DFT results

rev-vdW-DF2 gives W$_2$SSe$_3$ in P3m1, no. 156 a cell parameter a of 3.268 Å, a lattice constant c of 12.92 Å, a calculated density of 8.848 g/cm3, an average nearest-neighbor distance ⟨d$_{NN}$⟩ of 2.504 Å, a shortest W nearest-neighbour distance of 2.430 Å and a maximum distance from W to its first-shell neighbors of 2.547 Å.
PBE gives Ru$_2$Nb$_3$N$_5$ in R$\bar{3}$m, no. 166 (P = 6 GPa) a cell parameter a of 3.192 Å, a lattice constant c of 34.71 Å, a calculated density of 8.959 g/cm3, an average nearest-neighbor distance ⟨d$_{NN}$⟩ of 2.145 Å, a shortest N nearest-neighbour distance of 2.075 Å and a maximum distance from N to its first-shell neighbors of 2.232 Å.
r2SCAN gives In2AlP2Sb in Imm2 a cell parameter a of 4.203 Å, a cell length b of 4.250 Å, a lattice constant c of 17.97 Å, a calculated density of 4.555 g/cm3, an average nearest-neighbor distance ⟨d$_{NN}$⟩ of 2.536 Å and a shortest Al nearest-neighbour distance of 2.441 Å.
PBE predicts that TiVO$_4$ in Cm, no. 8 (+3% strain applied along the [010] axis) has a cell parameter a of 12.02 Å, a cell length b of 3.865 Å, a lattice constant c of 6.485 Å, a calculated density of 3.739 g/cm3, an average nearest-neighbor distance ⟨d$_{NN}$⟩ of 1.843 Å and a shortest Ti nearest-neighbour distance of 1.774 Å.
PBE predicts that Li$_3$TlTe$_3$ in Pm$\bar{3}$m, no. 221 ((111) in-plane biaxial strain of +1%) has a cell parameter a of 6.039 Å, a calculated density of 4.586 g/cm3, an average nearest-neighbor distance ⟨d$_{NN}$⟩ of 3.019 Å, a shortest Tl nearest-neighbour distance of 3.019 Å, a maximum distance from Tl to its first-shell neighbors of 3.019 Å and a strain perpendicular to the (111) plane of -1.342 %.
PBEsol predicts that Cd2Zn2S3Se in P3m1 (-3% biaxial strain in the (0001) plane) has a cell parameter a of 3.856 Å, a lattice constant c of 13.56 Å, a calculated density of 5.050 g/cm3, an average nearest-neighbor distance ⟨d$_{NN}$⟩ of 2.389 Å, a shortest Zn nearest-neighbour distance of 2.303 Å and a maximum distance from Zn to its first-shell neighbors of 2.352 Å.
PBE+U predicts that CaGd2NdSi8 in P-4m2 has a cell parameter a of 4.259 Å and a lattice constant c of 13.43 Å.
PBE predicts that Ge$_3$SiO$_8$ in C2, no. 5 ((010) in-plane biaxial strain of +1.6%) has a cell parameter a of 7.320 Å, a cell length b of 7.141 Å, a lattice constant c of 7.318 Å, a calculated density of 3.247 g/cm3, an average nearest-neighbor distance ⟨d$_{NN}$⟩ of 1.709 Å and a shortest Si nearest-neighbour distance of 1.635 Å.
LDA predicts that an atomically thin sheet of NbTe4W has a cell parameter a of 3.512 Å, a cell length b of 6.084 Å, an average nearest-neighbor distance ⟨d$_{NN}$⟩ of 2.717 Å, a thickness between the outermost atoms of 3.828 Å, a shortest W nearest-neighbour distance of 2.698 Å and a maximum distance from W to its first-shell neighbors of 2.724 Å.
PBEsol predicts that TiTaGe2 in Pmm2 has a cell parameter a of 2.958 Å, a cell length b of 4.210 Å, a lattice constant c of 5.159 Å, a calculated density of 9.668 g/cm3 and an average nearest-neighbor distance ⟨d$_{NN}$⟩ of 2.704 Å.
PBE gives PbSnO3 in Amm2 a cell parameter a of 4.119 Å, a cell length b of 5.851 Å, a lattice constant c of 5.910 Å, a calculated density of 8.718 g/cm3, an average nearest-neighbor distance ⟨d$_{NN}$⟩ of 2.121 Å and a shortest Pb nearest-neighbour distance of 2.408 Å. Experimentally, PbSnO3 (phase not stated) has a density of 8.1 g/cm³.
PBEsol gives Pb$_2$Si$_3$CGe$_4$ in R3m, no. 160 (P = 3 GPa) a cell parameter a of 3.864 Å, a lattice constant c of 49.64 Å, a calculated density of 6.218 g/cm3, an average nearest-neighbor distance ⟨d$_{NN}$⟩ of 2.300 Å, a shortest Ge nearest-neighbour distance of 2.342 Å and a maximum distance from Ge to its first-shell neighbors of 2.604 Å.
PBE predicts that Si$_3$P$_4$ in P6$_3$/m, no. 176 (P = 2 GPa) has a cell parameter a of 9.711 Å, a lattice constant c of 3.658 Å, a calculated density of 2.314 g/cm3, an average nearest-neighbor distance ⟨d$_{NN}$⟩ of 2.243 Å, a shortest P nearest-neighbour distance of 2.241 Å and a maximum distance from P to its first-shell neighbors of 2.251 Å.
PBE+U gives FeMn$_3$O$_7$ in R$\bar{3}$, no. 148 a cell parameter a of 7.783 Å and a lattice constant c of 14.65 Å.
PBEsol predicts that Nb$_2$CoCuSn$_2$ in P3m1, no. 156 (+1.5% strain applied along the [1$\bar{1}$00] axis) has a cell parameter a of 4.391 Å, a lattice constant c of 5.969 Å, a calculated density of 9.184 g/cm3, an average nearest-neighbor distance ⟨d$_{NN}$⟩ of 2.610 Å, a shortest Cu nearest-neighbour distance of 2.531 Å and a maximum distance from Cu to its first-shell neighbors of 2.843 Å.
r2SCAN predicts that Cd$_4$SSe$_3$ in P3m1, no. 156 has a cell parameter a of 4.295 Å, a lattice constant c of 14.01 Å, a calculated density of 5.333 g/cm3 and an average nearest-neighbor distance ⟨d$_{NN}$⟩ of 2.612 Å.
PBE predicts that Cr$_3$Ir$_{20}$C$_6$ in Fm$\bar{3}$m, no. 225 has a cell parameter a of 11.40 Å.
PBE+D3(BJ) gives beta-Sb$_2$Te$_3$ (P = 1 GPa) a cell parameter a of 15.01 Å, a cell length b of 4.209 Å, a lattice constant c of 9.450 Å, a calculated density of 6.989 g/cm3, an average nearest-neighbor distance ⟨d$_{NN}$⟩ of 2.886 Å and a shortest Sb nearest-neighbour distance of 2.875 Å. As measured, Sb2Te3 (R-3m) at ambient pressure has a density of 6.44 g/cm³ (298 K).
PBE gives Tl$_9$Sb$_2$AsS$_9$ in P3m1, no. 156 ((11$\bar{2}$0) in-plane biaxial strain of +3%) a cell parameter a of 10.01 Å, a lattice constant c of 7.777 Å, a calculated density of 6.163 g/cm3, an average nearest-neighbor distance ⟨d$_{NN}$⟩ of 2.673 Å, a shortest As nearest-neighbour distance of 2.287 Å and a maximum distance from As to its first-shell neighbors of 2.295 Å.
r2SCAN gives SrPdGa$_3$ in Cmcm, no. 63 (+1% strain applied along the [100] axis) a cell parameter a of 6.493 Å, a cell length b of 10.40 Å, a lattice constant c of 5.991 Å, a calculated density of 6.622 g/cm3, an average nearest-neighbor distance ⟨d$_{NN}$⟩ of 2.672 Å and a shortest Pd nearest-neighbour distance of 2.518 Å.
PBE predicts that V$_6$BiSb in P$\bar{6}$m2, no. 187 ((11$\bar{2}$0) in-plane biaxial strain of +2%) has a cell parameter a of 5.728 Å, a lattice constant c of 4.696 Å, a calculated density of 8.059 g/cm3, an average nearest-neighbor distance ⟨d$_{NN}$⟩ of 2.536 Å, a shortest Sb nearest-neighbour distance of 2.798 Å and a maximum distance from Sb to its first-shell neighbors of 2.992 Å.
PBEsol predicts that Si$_2$CGe in Pm, no. 6 has a cell parameter a of 5.854 Å, a cell length b of 3.581 Å, a lattice constant c of 6.033 Å, a calculated density of 3.698 g/cm3, an average nearest-neighbor distance ⟨d$_{NN}$⟩ of 2.039 Å and a cell angle beta (conventional cell) of 90.60 degrees.
PBEsol gives alpha-Si3N4 in P31c (-2% uniaxial strain along [1-100]) a cell parameter a of 7.667 Å, a lattice constant c of 5.657 Å, a calculated density of 3.194 g/cm3, an average nearest-neighbor distance ⟨d$_{NN}$⟩ of 1.726 Å, a shortest Si nearest-neighbour distance of 1.718 Å and a maximum distance from Si to its first-shell neighbors of 1.751 Å. When unstrained Si3N4 (α, P31c) is measured, a = 7.748, c = 5.617 Å (polycrystal, X-ray diffraction) and the density is 3.2 g/cm³ (ceramic, hot pressed).
r2SCAN gives HfSiO$_4$ in I4$_1$md, no. 109 (P = 15 GPa) a cell parameter a of 6.238 Å, a lattice constant c of 5.903 Å, a calculated density of 7.824 g/cm3 and an average nearest-neighbor distance ⟨d$_{NN}$⟩ of 1.779 Å. As measured, HfSiO4 (hafnon, zircon type, I41/amd) at ambient pressure has a density of 7 g/cm³.